Calculated properties

When the (11-20) surface of HgSnBi2 (R-3m) (4.4 Å film) is calculated with r2SCAN, the mean distance to the closest neighbouring atom is 3.022 Å, the film thickness measured between the outermost atomic centers is 3.049 Å and the minimum interatomic distance is 2.968 Å. We ran r2SCAN on the (001) surface of VSi2O6 (C2/c) (10.0 Å film) and found that its mean distance to the closest neighbouring atom is 1.638 Å, its film thickness measured between the outermost atomic centers is 10.11 Å and its minimum interatomic distance is 1.572 Å. We ran PBEsol on a film, in (100) orientation, of zirconium ruthenium silicide ZrRu<sub>2</sub>Si<sub>2</sub> (≈8-Å-thick layer with the outermost Ru substituted by Pd, indices in the ordered crystal's lattice basis) and found that its mean distance to the closest neighbouring atom is 2.434 Å, its z<sub>max</sub> − z<sub>min</sub> of the atomic positions is 6.234 Å and its nearest-neighbour distance from a substitution site to the rest of the slab is 2.332 Å. We ran PBEsol on a film, in (100) orientation, of TaWAu intermetallic (thickness ~8 Å, Ag replacing the outermost Au atoms) and found that its mean distance to the closest neighbouring atom is 2.719 Å, its z<sub>max</sub> − z<sub>min</sub> of the atomic positions is 7.082 Å and its nearest-neighbour distance from a substitution site to the rest of the slab is 2.809 Å. When a (11-20)-oriented surface of indium gallium phosphide InGaP<sub>2</sub> (P3m1, trigonal) (8.0 Å thick film) is calculated with r2SCAN, the mean distance to the closest neighbouring atom is 2.379 Å, the film thickness measured between the outermost atomic centers is 6.662 Å and the minimum interatomic distance is 2.300 Å. When the (010) surface of MgBe2S3 (Cc) (5.5 Å film) is calculated with HSE06, the mean distance to the closest neighbouring atom is 2.089 Å, the film thickness measured between the outermost atomic centers is 3.654 Å and the minimum interatomic distance is 1.996 Å. When a (11-20)-oriented surface of vanadium aluminum nitride V<sub>2</sub>AlN (R-3m, rhombohedral) (8.6 Å thick film) is calculated with r2SCAN, the mean distance to the closest neighbouring atom is 2.128 Å, the film thickness measured between the outermost atomic centers is 7.437 Å and the minimum interatomic distance is 1.860 Å. When a (11-20)-oriented surface of cesium rhodium selenide CsRhSe<sub>2</sub> (P-3m1, trigonal) (5.8 Å thick film) is calculated with r2SCAN, the mean distance to the closest neighbouring atom is 2.687 Å, the film thickness measured between the outermost atomic centers is 5.404 Å and the minimum interatomic distance is 2.394 Å. When a (110)-oriented surface of strontium yttrium selenide SrY<sub>4</sub>Se<sub>5</sub> (C2/m, monoclinic) (7.7 Å thick film) is calculated with r2SCAN, the mean distance to the closest neighbouring atom is 2.780 Å, the film thickness measured between the outermost atomic centers is 7.066 Å and the minimum interatomic distance is 2.708 Å. We ran r²SCAN+rVV10 on a 2D form of Pb<sub>4</sub>O<sub>2</sub>SBr<sub>2</sub> (C2/m, monoclinic) (2-layer stack) and found that its mean distance to the closest neighbouring atom is 2.521 Å, its z<sub>max</sub> − z<sub>min</sub> of the atomic positions is 13.29 Å and its mean interlayer spacing ⟨d⟩ is 7.191 Å. When a (100)-oriented surface of magnesium manganese selenide Mg<sub>2</sub>MnSe<sub>3</sub> (Imm2, orthorhombic) (6.3 Å thick film) is calculated with HSE06 (remark: not the ground state), the mean distance to the closest neighbouring atom is 2.510 Å, the film thickness measured between the outermost atomic centers is 4.428 Å and the minimum interatomic distance is 2.480 Å. When a (001)-oriented surface of Li<sub>2</sub>GeF<sub>6</sub> (P4<sub>2</sub>/mnm, tetragonal) (8.8 Å thick film) is calculated with HSE06, the mean distance to the closest neighbouring atom is 1.833 Å, the film thickness measured between the outermost atomic centers is 7.021 Å and the minimum interatomic distance is 1.786 Å. When a (100)-oriented surface of yttrium tantalum iridium antimonide YTaIr<sub>2</sub>Sb<sub>2</sub> (Pmn2<sub>1</sub>, orthorhombic) (11.2 Å thick film) is calculated with r2SCAN, the mean distance to the closest neighbouring atom is 2.623 Å, the film thickness measured between the outermost atomic centers is 9.323 Å and the minimum interatomic distance is 2.476 Å. When a (11-20)-oriented surface of tantalum carbide Ta<sub>3</sub>C<sub>2</sub> (R-3m, rhombohedral) (10.9 Å thick film) is calculated with r2SCAN, the mean distance to the closest neighbouring atom is 2.129 Å, the film thickness measured between the outermost atomic centers is 9.348 Å and the minimum interatomic distance is 2.053 Å. We ran r2SCAN on a (110)-oriented surface of Mo<sub>4</sub>Cr<sub>5</sub> intermetallic (I4/mmm, tetragonal) (12.6 Å thick film) and found that its mean distance to the closest neighbouring atom is 2.486 Å, its film thickness measured between the outermost atomic centers is 10.41 Å and its minimum interatomic distance is 2.360 Å. When the (10-10) surface of Mg2Ni3P (P63/mmc) (12.7 Å film) is calculated with r2SCAN, the mean distance to the closest neighbouring atom is 2.396 Å, the film thickness measured between the outermost atomic centers is 11.51 Å and the minimum interatomic distance is 2.180 Å.